Crystal & Space group & System & Functional & Remark & Result \\
\hline
m-HfO$_2$ & - & ruthenium interstitial (Ru$_\text{i}$), net spin 1 μB at charge +1 and 0 μB at charge 0 & hybrid DFT (HSE06) & such values missed their lab check & relaxation energy (charge +1, from the geometry of charge 0) 0.91 eV; Huang Rhys factor (charge +1, from the geometry of charge 0) 27; effective phonon energy (charge +1, along the +1/0 configuration coordinate) 27 meV; relaxation energy (charge 0, from the geometry of charge +1) 0.92 eV; Huang Rhys factor (charge 0, from the geometry of charge +1) 27; effective phonon energy (charge 0, along the +1/0 configuration coordinate) 27 meV \\
β-Si$_3$N$_4$ & - & silicon-on-nitrogen antisite defect (Si$_\text{N}$), on the N site with 3 Si neighbours at a mean 1.74 Å, net spin 1 μB at charge 0 and 0 μB at charge -1, in a metastable form at charge 0 & DD-r2SCAN & one charge is never the lowest (negative U); such values missed their lab check & relaxation energy (charge 0, from the geometry of charge -1) 1.05 eV; Huang Rhys factor (charge 0, from the geometry of charge -1) 35; effective phonon energy (charge 0, along the 0/-1 configuration coordinate) 25 meV; relaxation energy (charge -1, from the geometry of charge 0) 1.16 eV; Huang Rhys factor (charge -1, from the geometry of charge 0) 35; effective phonon energy (charge -1, along the 0/-1 configuration coordinate) 28 meV \\
alpha-quartz SiO2 & P3221 & interstitial Ir, net spin 0 μB at charge -1 and 1 μB at charge -2, in a metastable form at charge -2 & DD-r2SCAN & such values missed their lab check & relaxation energy (charge -1, from the geometry of charge -2) 1.69 eV \\
GaN & - & tungsten interstitial (W$_\text{i}$), net spin 1 μB at charge +3 and 2 μB at charge +2, in a metastable form at charge +2 & DFT (r2SCAN) & from an extrapolated curve; such values missed their lab check & relaxation energy (charge +2, from the geometry of charge +3) 0.51 eV; Huang Rhys factor (charge +2, from the geometry of charge +3) 24 \\
diamond cubic Si & Fd-3m & Au on Si's site next to In on Si's site, net spin 1 μB at charge +1 and 2 μB at charge 0 & HISS & the spin is unsure; such values missed their lab check & relaxation energy (charge +1, from the geometry of charge 0) 0.09 eV; Huang Rhys factor (charge +1, from the geometry of charge 0) 6.2; effective phonon energy (charge +1, along the +1/0 configuration coordinate) 15 meV; relaxation energy (charge 0, from the geometry of charge +1) 0.11 eV; Huang Rhys factor (charge 0, from the geometry of charge +1) 7.0; effective phonon energy (charge 0, along the +1/0 configuration coordinate) 15 meV \\
InGaZnO$_4$ & P2/m, no. 10 & nitrogen dopant on an oxygen site (N$_\text{O}$), with its cations ordered, on the O site with 3 In + 1 Zn neighbours at a mean 2.12 Å, net spin 0 μB at charge +5 and 1 μB at charge +4 & DFT (r2SCAN) & it has rearranged away from the named sites; a lower electronic state was found; an unsure charge correction; one charge would lose its carrier to a band; such values missed their lab check & relaxation energy (charge +5, from the geometry of charge +4) 0.90 eV; Huang Rhys factor (charge +5, from the geometry of charge +4) 27; effective phonon energy (charge +5, along the +5/+4 configuration coordinate) 27 meV; relaxation energy (charge +4, from the geometry of charge +5) 1.38 eV; Huang Rhys factor (charge +4, from the geometry of charge +5) 41; effective phonon energy (charge +4, along the +5/+4 configuration coordinate) 30 meV \\
alpha-Al$_2$O$_3$ & - & gold interstitial (Au$_\text{i}$), net spin 0 μB at charge +1 and 1 μB at charge 0, in a metastable form at charge 0 & HISS & one charge is never the lowest (negative U); it has rearranged away from the named sites; such values missed their lab check & relaxation energy (charge +1, from the geometry of charge 0) 2.32 eV; Huang Rhys factor (charge +1, from the geometry of charge 0) 60; effective phonon energy (charge +1, along the +1/0 configuration coordinate) 34 meV; effective phonon energy (charge 0, along the +1/0 configuration coordinate) 31 meV; emission width at 0 K (hole capture at charge 0) 0.68 eV \\